At the r²SCAN level, B on Ga's site next to Cd on Ga's site in wurtzite GaN in P63mc (charge -1, C1 symmetry, local vibrational mode: the 3rd highest of 7) (remark: may lie within the host's longitudinal optical band) shows a squared amplitude of the normalised mass-weighted eigenvector on one N atom at a distance of 1.65 Å from the defect B of 0.05 and a tilt of the defect B atom's oscillation direction away from the c-axis of 56 degrees. According to GGA-PBEsol, the band of the Si-O stretch of OH bonded to Si (mixed with the Si-O stretch of O bonded to Hf and Si; the higher in wavenumber of 2 such; one mode per cell) at the reacting site after the step O-H* + O-HfBr3* → (O)2HfBr2* + HBr (earlier: HfBr4 binds at O-H and loses Br as HBr) on amorphous SiO2 surface model (OH coverage = 4.1 nm⁻²) (cell area 1.5 nm²) (remark: not checked against measurements; one small patch, and a learned potential made the glass; the product may have lower forms) has a per-cell infrared absorption intensity for light polarized normal to the surface of 44 km/mol. According to r²SCAN, Ga2O3 in R-3c (corundum-type structure, in tension along [0001], other stresses relaxed) (remark: past the first instability in r2SCAN) has a d(Ga–O) of the most stretched bond at tensile strain ε = 12.5% of 2.149 angstrom, a d(Ga–O) of the most stretched bond at tensile strain ε = 15% of 2.177 angstrom, a d(Ga–O) of the most stretched bond at tensile strain ε = 17.5% of 2.213 angstrom, a d(Ga–O) of the most stretched bond at tensile strain ε = 20% of 2.294 angstrom, a d(Ga–O) of the most stretched bond at tensile strain ε = 21.2% of 2.331 angstrom and a d(Ga–O) of the most stretched bond at tensile strain ε = 22.5% of 2.411 angstrom. At the PBEsol ΔSCF on r2SCAN+rVV10 geometries level, a W atom (in F4W; bonded to 4 F, and to Co of the surface) of the adsorbed product of the step WF5* → WF4* + F* (earlier: WF6 dissociates at its bond to F) on bare Co(0001) (coverage 1.19 per nm²) (remark: not checked against measurements; the product may have lower forms; less sure for a transition metal in a compound) shows a work-function-corrected W 4f7/2 binding energy shift vs. W with 6 bonded F neighbours in WF6 vapour (Φ of the adsorbate-free surface added) of -6.52 eV. According to rev-vdW-DF2, the surface reaction MoO2I2_ads → MoOI2_ads + O_ads on Mo(321) with 7.2 × 10¹⁴ cm⁻² of preadsorbed CO (surface cell area 1.11 nm²) (remark: the saddle has no imaginary mode on a rigid slab; the surface itself rearranges; the layer rearranges into a higher form than its reference, and a lower one may exist) has a Mo–O distance in the transition state, breaking bond of 2.58 angstrom, a net QTAIM charge on the adsorbate in the transition state of -1.86 e and a ZPE(TS) − ZPE(reactant state) of -0.01 eV. According to PBEsol on HSE06 geometries, palladium at the zirconium position (Pd_Zr) in monoclinic ZrO2 in P2_1/c, no. 14 (charge +1, spin 1/2, about C1 symmetry, nucleus: O with 3 Zr at 2.05 to 2.21 Å, 2.76 Å from the atom with the most spin) (remark: a lower, rearranged state exists; the sign means little, as η is near 1) has a CQ(¹⁷O) of 1.10 MHz. At the LAK on r2SCAN geometries level, an H atom (neighbours Zn at 1.68 Å (which has 3 O), In at 2.10 Å (5 O); nearest O at 2.57 and 2.72 Å; H at 1.61 Å) at two interstitial H from a split H2 (charge 0; as one H on metal and a hydroxyl; the metals nearest to either H are Zn at 1.7 Å, In at 2.1 Å, Zn at 2.5 Å, Zn at 2.5 Å and In at 2.7 Å) in a-InGaZnO4 model prepared by cooling at 270 K/ps (remark: such values missed their lab check, which had only other elements; a learned potential made the glass) shows an electric quadrupole coupling constant C_Q of the ²H nucleus of 0.052 MHz and an EFG asymmetry parameter η of 0.39. At the r²SCAN level, Cu diffusion along the Σ11 symmetric tilt grain boundary of fcc Al with boundary plane (113) and tilt axis [1-10] (remark: this method missed its lab check) shows a migration energy of the Cu–vacancy pair on Al sites along [1-10] of 0.42 eV, a migration energy of the Cu–vacancy pair on Al sites along [33-2] of 0.70 eV, a Cu interstitial(cy) migration barrier along [1-10] of 1.36 eV and a Cu interstitial(cy) migration barrier along [33-2] of 1.52 eV. At the ωB97M-V/C-PCM//B3LYP-D4 level, the aqueous oxidation of the In-Sb bond of InCl2(H2O)-SbH2 (a cluster model of InSb) by Br2 (3 further explicit waters, etchant at 1 mol/L, multistep oxidation) (remark: this method missed its lab check; includes the metal's uptake of water; the metal may hold too few waters) shows a Gibbs free energy of association of the separated reactants into the reactant complex at 25 °C of 11.7 kJ mol⁻¹, a Gibbs energy of the intermediate relative to the separated reactants (with the bond whole and no new group other than water on the metal after the oxidant has split, 25 °C) of -173.3 kJ/mol and a Gibbs free energy change from the separated reactants to the product complex at 25 °C of -236.8 kJ mol⁻¹. At the ωB97M-V//r2SCAN+rVV10 level, the reaction Si2H6(g) → SiH3* + SiH3* (dissociative adsorption; SiH3 goes to the Ga atom and SiH3 to the As atom) at two top atoms that face each other across a trough (bare Ga and bare As) on clean GaAs(110) (1.35 nm² cell) (remark: r2SCAN+rVV10 missed its lab check on barriers) shows an activation barrier relative to the adsorbed state of 1.73 eV, a transition state energy with respect to the isolated reactants of 1.05 eV, a reverse activation barrier Ea(rev) of 1.50 eV and a maximum uphill energy along the reaction pathway, from any state to any later one of 1.73 eV. At the r2SCAN on r2SCAN+rVV10 geometries level, a Ga atom (in CH4GaO; bonded to O and C, and to 2 O of the surface) of the adsorbed product of the step O-GaMe2* + H2O → O-GaMe(OH)* + CH4 (earlier: GaMe3 binds at O-H and loses Me as CH4) on (0001)-oriented wurtzite-phase ZnO, surface-hydroxylated to 5.6 bridging OH groups/nm² (surface coverage 0.92 nm⁻²) (remark: the slab has an unscreened polarization field; the product may have lower forms) shows a Bader effective charge of gallium in the ground state of 1.68 e, a final-state partial charge on Ga from Bader analysis, including the charge of the core hole of 2.02 e and a change in adsorbate Bader electron population from the ground state to the core-hole state (overestimates electron transfer) of 0.36. According to rev-vdW-DF2, Ru(cymene)(tmm) adsorbed on Ru(0001) precovered with 7.5 CO per nm² (1.59 nm² cell, cymene: p-cymene, tmm: trimethylenemethane) (remark: this method missed its lab check on clean surfaces) has an adsorption energy E_ads (negative = bound) of -1.83 eV and a shift in adsorption energy vs. the clean surface (positive if weaker) of -0.04 eV. According to rev-vdW-DF2//r2SCAN+rVV10, CoCp2 adsorbed on aminated monoclinic HfO2(001), with 3.8 bridging NH2 and 3.8 bridging OH per nm² (coverage 0.95 per nm², intact) (remark: not checked against measurements; the surface is metastable, as it has a lower form) has an adsorption energy (negative if bound) of -0.52 eV. According to DD-PBE0 on HSE06 geometries, Mn on Si's site in 3C-SiC in F-43m (3C polytype, charge 0, spin 3/2, about Cs symmetry, nucleus: Si with 4 C at 1.88 to 1.89 Å, 3.09 Å from the atom with the most spin, mean of 2 alike, the higher in isotropic coupling's size of 2 such) has a Voronoi spin population of the atom of 0.012 electrons. At the r2SCAN molecular dynamics level, one impact of a neutral 50 eV Ar atom on rearranged form of amorphous Al2O3 with F (incident along the normal, on a line that passes 0.41 Å from Al 1.6 Å below the top and 1.94 Å from O 0.8 Å below the top, slab at 0 K, depths below the host's highest atom, negative above it) (remark: one trajectory, not a mean; a learned potential made the glass) shows a nearest-neighbor distance dNN of the projectile at 0.8 fs of 3.30 angstrom, a nearest-neighbor distance dNN of the projectile at 5 fs of 3.11 angstrom, a nearest-neighbor distance dNN of the projectile at 9.2 fs of 2.57 angstrom, a nearest-neighbor distance dNN of the projectile at 13.4 fs of 1.95 angstrom, a nearest-neighbor distance dNN of the projectile at 18.7 fs of 1.38 angstrom and a nearest-neighbor distance dNN of the projectile at 19.6 fs of 1.37 angstrom. According to RPBE//r2SCAN+rVV10, the reaction N-H* + Hf(NEtMe)4 → N-Hf(NEtMe)3* + HNEtMe (first ligand exchange) on NH-terminated TiN(111) with NH at every N site of the next layer (0.93 nm² surface cell) (remark: not checked against measurements; includes a rearrangement after desorption) has an E_des of the gaseous product of -1.77 eV.